Calculated properties

- V2C (P-3m1), at 300 K: r2SCAN upper cut-off frequency enclosing 50% of the integrated spectral thermal conductivity κ(ω) 198 cm^-1, upper cut-off frequency enclosing 90% of the integrated spectral thermal conductivity κ(ω) 264 cm^-1
- Hg₃AsS₄Cl (P6₃mc), at 300 K: r2SCAN+rVV10 upper cut-off frequency enclosing 50% of the integrated spectral thermal conductivity κ(ω) 26 cm^-1, upper cut-off frequency enclosing 90% of the integrated spectral thermal conductivity κ(ω) 75 cm^-1
- PbSb₂O₆ (P3̄1m), at 600 K: r2SCAN upper cut-off frequency enclosing 50% of the integrated spectral thermal conductivity κ(ω) 106 cm^-1, upper cut-off frequency enclosing 90% of the integrated spectral thermal conductivity κ(ω) 324 cm^-1
- Rh₂MnSe₄ (Fd3̄m), at 600 K: r2SCAN upper cut-off frequency enclosing 50% of the integrated spectral thermal conductivity κ(ω) 46 cm^-1, upper cut-off frequency enclosing 90% of the integrated spectral thermal conductivity κ(ω) 125 cm^-1
- Ti₂CsCl₇ (P2/c), at 300 K: r2SCAN+U+rVV10 upper cut-off frequency enclosing 50% of the integrated spectral thermal conductivity κ(ω) 31 cm^-1, upper cut-off frequency enclosing 90% of the integrated spectral thermal conductivity κ(ω) 170 cm^-1
- Ga₂Se₂S (Cc), at 600 K: r2SCAN upper cut-off frequency enclosing 50% of the integrated spectral thermal conductivity κ(ω) 29 cm^-1, upper cut-off frequency enclosing 90% of the integrated spectral thermal conductivity κ(ω) 92 cm^-1
- IrPtNiO₆ (P3̄1c), at 300 K: r2SCAN+U upper cut-off frequency enclosing 50% of the integrated spectral thermal conductivity κ(ω) 79 cm^-1, upper cut-off frequency enclosing 90% of the integrated spectral thermal conductivity κ(ω) 157 cm^-1
- Li2O (Fm-3m), at 600 K: r2SCAN upper cut-off frequency enclosing 50% of the integrated spectral thermal conductivity κ(ω) 248 cm^-1, upper cut-off frequency enclosing 90% of the integrated spectral thermal conductivity κ(ω) 473 cm^-1
- SnMn₅O₁₂ (C2/m), at 600 K: r2SCAN+U+rVV10 upper cut-off frequency enclosing 50% of the integrated spectral thermal conductivity κ(ω) 154 cm^-1, upper cut-off frequency enclosing 90% of the integrated spectral thermal conductivity κ(ω) 319 cm^-1
- SrGeOSe₂ (P2₁2₁2₁), at 600 K: r2SCAN upper cut-off frequency enclosing 50% of the integrated spectral thermal conductivity κ(ω) 33 cm^-1, upper cut-off frequency enclosing 90% of the integrated spectral thermal conductivity κ(ω) 228 cm^-1
- Bi₃Ba₅F (I4/mcm), at 300 K: r2SCAN+rVV10 upper cut-off frequency enclosing 50% of the integrated spectral thermal conductivity κ(ω) 24 cm^-1, upper cut-off frequency enclosing 90% of the integrated spectral thermal conductivity κ(ω) 80 cm^-1
- Pt₄PdS₈ (R3̄m), at 300 K: r2SCAN upper cut-off frequency enclosing 50% of the integrated spectral thermal conductivity κ(ω) 49 cm^-1, upper cut-off frequency enclosing 90% of the integrated spectral thermal conductivity κ(ω) 169 cm^-1
- Pr2Zr2O7 (Fd-3m), at 300 K: r2SCAN upper cut-off frequency enclosing 50% of the integrated spectral thermal conductivity κ(ω) 52 cm^-1, upper cut-off frequency enclosing 90% of the integrated spectral thermal conductivity κ(ω) 254 cm^-1
- CrMnCoO₄ (P4₁22), at 300 K: r2SCAN+U upper cut-off frequency enclosing 50% of the integrated spectral thermal conductivity κ(ω) 78 cm^-1, upper cut-off frequency enclosing 90% of the integrated spectral thermal conductivity κ(ω) 143 cm^-1
- Sc3InS6 (R3), at 600 K: r2SCAN upper cut-off frequency enclosing 50% of the integrated spectral thermal conductivity κ(ω) 46 cm^-1, upper cut-off frequency enclosing 90% of the integrated spectral thermal conductivity κ(ω) 165 cm^-1
- Ta2GaC MAX phase (P63/mmc), at 300 K: r2SCAN upper cut-off frequency enclosing 50% of the integrated spectral thermal conductivity κ(ω) 99 cm^-1, upper cut-off frequency enclosing 90% of the integrated spectral thermal conductivity κ(ω) 161 cm^-1